Calculated properties

Task: estimate the GGA-PBEsol result for Rb2CuAuCl6 [I4/mmm, #139].
Answer: Debye temperature ΘD from the average sound velocity 152.7 K

Task: estimate the GGA-PBEsol result for Ca3InN3 [Cmcm].
Answer: Debye temperature ΘD from the average sound velocity 442.1 K

Q: What does GGA-PBEsol give for In2Ga3As3Sb2 [Imm2, #44]?
A: The Debye temperature ΘD from the average sound velocity is 255.4 K.

Q: What does GGA-PBEsol give for Mg3PdZn [C2/m]?
A: The Debye temperature ΘD from the average sound velocity is 294.6 K.

Task: estimate the HSE result for BaRa3F8 [Pm-3m, #221].
Answer: Debye temperature ΘD from the average sound velocity 231.3 K

Task: estimate the HSE result for Al4NPAs2 [I-42m].
Answer: Debye temperature ΘD from the average sound velocity 512.8 K

Task: estimate the GGA-PBEsol result for Nb3Mo2Ru [Cmmm, #65].
Answer: Debye temperature ΘD from the average sound velocity 415.0 K

Q: What does PBEsol+D3 give for SrMgSe2 [R-3m, #166]?
A: The Debye temperature ΘD from the average sound velocity is 310.0 K.

Task: estimate the r²SCAN result for KRb3Li4Te4 [I4mm].
Answer: Debye temperature ΘD from the average sound velocity 184.6 K

Q: What does MACE-MPA-0 (machine-learned potential) give for Ba2SrSnO [P4/mmm, #123]?
A: The Debye temperature ΘD from the average sound velocity is 237.7 K.

Task: estimate the GGA-PBEsol result for CaHgBr2 [R-3m].
Answer: Debye temperature ΘD from the average sound velocity 98.37 K

Q: What does GGA-PBEsol give for InSnO2 [C2/m]?
A: The Debye temperature ΘD from the average sound velocity is 333.9 K.